When neutral interstitial hydrogen in monoclinic MgHfTa2O8 [P2] (24-atom supercell) is calculated with DFT (PBE) (remark: doubtful), the net magnetic moment of the simulation cell (spin only) is 1.001 Bohr magnetons and the largest on-site spin moment is 0.340 Bohr magnetons.

We ran PBE+D3(BJ) on a neutral Mo vacancy (next to 3 S and 3 Se) in Mo2SSe3 [P3m1] (24-atom cell) (remark: doubtful) and found that its net magnetic moment of the simulation cell (spin only) is 0.375 Bohr magnetons and its largest on-site spin moment is 0.060 Bohr magnetons.

We ran DFT (PBE) on a neutral zirconium-site vacancy (site 1 of 2) in tetragonal Zr2GeSiO8 [I-4] (24-atom supercell) and found that its net magnetic moment of the simulation cell (spin only) is 4 Bohr magnetons and its largest on-site spin moment is 0.472 Bohr magnetons.

When a nitrogen dopant on an oxygen site (next to 3 In and 1 Zn) in cubic CdZnIn4O8 [F-43m] (6.25% N doping) is calculated with r2SCAN meta-GGA, the net magnetic moment of the simulation cell (spin only) is 1 Bohr magnetons and the largest on-site spin moment is 0.497 Bohr magnetons.

We ran DFT (PBEsol) on a silicon dopant on an antimony site (next to 1 Al and 3 In) in monoclinic In2Al3Sb2As3 [Cm] (1 out of 6) (remark: doubtful: the moment doesn't fit the electron count, so bands are partly filled on this k-mesh) and found that its net magnetic moment of the simulation cell (spin only) is 0.555 Bohr magnetons and its largest on-site spin moment is 0.051 Bohr magnetons.

We ran DFT (PBE) on a neutral aluminum-site vacancy (site 2 of 3) in rhombohedral ordered In0.5Al1.5O3 [R3] (40-atom supercell) and found that its net magnetic moment of the simulation cell (spin only) is 3 Bohr magnetons and its largest on-site spin moment is 0.322 Bohr magnetons.

When a neutral zinc-site vacancy (next to 4 Te) in monoclinic Zn5SSe2Te2 [Cm] (30-atom supercell) is calculated with r2SCAN+D3(BJ)-ATM (remark: doubtful), the net magnetic moment of the simulation cell (spin only) is 0.222 Bohr magnetons and the largest on-site spin moment is 0.036 Bohr magnetons.

We ran DFT-LDA on a nitrogen dopant on an oxygen site (next to 3 Mg and 1 Zn) in trigonal ordered Mg0.5Zn0.5O [P3m1] (1 out of 16) and found that its net magnetic moment of the simulation cell (spin only) is 1 Bohr magnetons and its largest on-site spin moment is 0.717 Bohr magnetons.

When Ga substituting for Sn (next to 6 Se) in a sheet of Sn2Se3S (1 in 12) is calculated with DFT (PBEsol) (remark: doubtful), the net magnetic moment of the simulation cell (spin only) is 0.999 Bohr magnetons.

We ran r2SCAN meta-GGA on a neutral fluorine-site vacancy in cubic perovskite potassium nickel trifluoride (40-atom supercell) (remark: doubtful) and found that its net magnetic moment of the simulation cell (spin only) is 0.139 Bohr magnetons and its largest on-site spin moment is 1.678 Bohr magnetons.

When As substituting for Se in wurtzite CdSe [P63mc] (1 in 18) is calculated with DFT (PBEsol) (remark: doubtful), the net magnetic moment of the simulation cell (spin only) is 0.263 Bohr magnetons and the largest on-site spin moment is 0.047 Bohr magnetons.

We ran DFT (PBEsol) on a neutral silicon-site vacancy in tetragonal ordered Ge0.5Si0.5O2 [P-42_1m] (24-atom supercell) (remark: doubtful: the moment doesn't fit the electron count, so bands are partly filled on this k-mesh) and found that its net magnetic moment of the simulation cell (spin only) is 3.654 Bohr magnetons and its largest on-site spin moment is 0.484 Bohr magnetons.